compound & symmetry & case & theory & remark & result \\
\hline
4H-silicon carbide & - & S$_{\mathrm{C}}$ center, 4H host, h site of the C sublattice, +1 charge state, spin-1/2, near-Cs symmetry & PBEsol on HSE06 geometries & - & combined contribution of all carbon atoms to the net spin magnetisation 0.29 electrons; combined contribution of all sulfur atoms to the net spin magnetisation 0.02 electrons; combined contribution of all silicon atoms to the net spin magnetisation 0.69 electrons \\
Al$_{3}$Ni$_{2}$ & P$\bar{3}$m1 & He$_{\mathrm{i}}$ migration, in the (001) plane, along the fastest axis & RPBE + harmonic transition-state theory on rescaled r2SCAN geometries and vibrations & not checked against measurements & common logarithm of the diffusion constant in m² s⁻¹ at 100 °C -35.2; common logarithm of the diffusion constant in m² s⁻¹ at 400 °C -21.8; common logarithm of the diffusion constant in m² s⁻¹ at 800 °C -15.5; diffusion activation energy Q (from the slope of the Arrhenius plot at 400 °C) 2.24 eV; common logarithm of the diffusion frequency factor D₀ in m²/s at 400 °C -5.0 \\
pre-reaction complex of the gas-phase protolysis Ta(OH)$_{2}$Br$_{3}$ + H$_{2}$O → Ta(OH)$_{3}$Br$_{2}$ + HBr & - & singlet state & PW6B95-D3(BJ)//ωB97X-D3(BJ) & not checked against measurements & H − H(separated reactants) at 298 K -67.2 kJ/mol \\
Si (silicon) & - & Bi$_{\mathrm{Si}}$-Si$_{\mathrm{i}}$ complex, net magnetization 0 μB (q = +1), 1 μB (q = 0), metastable geometry for q = 0 & DD-r2SCAN & such values missed their lab check & emission linewidth at 0 K for electron capture by the +1 charge state 0.08 eV; emission FWHM at 0 K for hole capture in charge state 0 0.09 eV \\
bare TiN(100) surface & - & C atom (bonded to 3 H and N; one of 4 alike) of intact adsorbed Hf(NEtMe)4, surface coverage 0.56 nm⁻² & r2SCAN ΔSCF on r2SCAN+rVV10 geometries & its lab check passed, but had no case like this; the hole is probably overscreened in this small cell & C 1s binding energy (referenced to the Fermi level, calibrated to one measured line) 286.56 eV \\
polar orthorhombic (Pca21) ZrO2 with V on 3.12% of the cation sites and N on 1.56% of the anion sites & - & stress-free, one quasi-random Zr31VO63N cell, uniform polarization reversal with the polar and spacer layers swapping roles & r2SCAN+rVV10 & not checked against measurements & switching barrier E$_{b}$ 36.2 meV per formula unit; energy of the switched state referenced to the as-built state, dopants staying on the same sites 8.9 meV per formula unit; spontaneous polarization P$_{s}$ (half the switched charge along c) 50.0 μC/cm² \\
h-BN-like GaN with 33.3% Gd substitution on the cation sublattice, layers constrained to be planar & - & on a wurtzite-phase (0001) template at -2% epitaxial strain, single quasirandom Ga$_{32}$Gd$_{16}$N$_{48}$ supercell & LDA & not checked against measurements & a-axis length 3.306 Å; c 5.736 Å \\
Ni(Me-amd)2 adsorbed on Ni/Si-terminated NiSi(010) (axes b < a < c) & - & Me-amd: N,N'-dimethylacetamidinate & RPBE//rev-vdW-DF2 & the same calculation in rev-vdW-DF2 missed its lab check; the surface itself rearranges; some starts fell apart, so it may be short-lived; may include a sideways shift of the top layer, which this method favours & formation energy relative to Ni(s), CH$_{4}$(g), NH$_{3}$(g) and H$_{2}$(g) 9.19 eV \\